Calculated properties

Calculations on I on P's site in free-standing monolayer phosphorene with rev-vdW-DF2 (remark: depends on the cell's size; not checked against measurements) yield a formation energy when neutral (from solid I and black P) of 1.18 eV and a formation energy when neutral (with P from the monolayer itself and the rest from the elements) of 1.29 eV.
With r2SCAN+rVV10, we obtain for the etch step *AlH + *H → AlH2(g) (the Al is an adatom, and takes H from the terrace) on Al(111) with a terrace H coverage of 8.2 nm⁻² (1.10 nm² cell) (remark: not checked against measurements; the open-shell product is less sure) an overall barrier including desorption (largest rise from any state to a later one) of 2.07 eV.
Calculations on the 47° (1 -1 0)/(-1 -5 2) asymmetric grain boundary in θ-CuAl2 with DFT (r2SCAN) (remark: not checked against measurements; sensitive to the k-points) yield a GB energy of 0.47 J/m2.
Calculations on an isolated Si⁰–Fe⁰ atom pair (lowest electronic state found, relative to the separate atoms) with scalar-relativistic r2SCAN (remark: not checked against measurements) yield an interaction energy ΔE_int at 0.5 Å of 736.8 eV, an interaction energy ΔE_int at 0.6 Å of 427.3 eV, an interaction energy ΔE_int at 0.7 Å of 260.2 eV, an interaction energy ΔE_int at 0.8 Å of 155.5 eV, an interaction energy ΔE_int at 0.9 Å of 91.87 eV and an interaction energy ΔE_int at 1 Å of 54.85 eV.
With r2SCAN+rVV10//rev-vdW-DF2, we obtain for the reaction RuO(EtCp)* → Ru(EtCp)* + O* on Ru(10-11) (remark: this method puts whole depositions too far uphill) a reaction energy for separately adsorbed reactants and products of -0.53 eV.
With rev-vdW-DF2, we obtain for Se vacancy filled by NH2 in a freestanding 2H-WSe2 monolayer a stable defect charge q (EF = midgap) of 1 e.
With ωB97M-V//ωB97X-D3(BJ), we obtain for the gas-phase dissociation BH2(NEtMe)⁺ → BH(NEtMe) + H⁺ (remark: not checked against measurements) a D(0 K) of 9.01 eV.
With HSE06 on r2SCAN geometries, we obtain for the intrinsic stacking fault (ISF) on (111) in InSb (indium antimonide) (space group F-43m, no. 216) (under 3% compressive strain along the plane's normal, counting the work against that constant stress, repeated every 51 Å) (remark: not checked against measurements; the cell has little or no gap) a calculated reference band gap, defect-free bulk of 0.322 eV.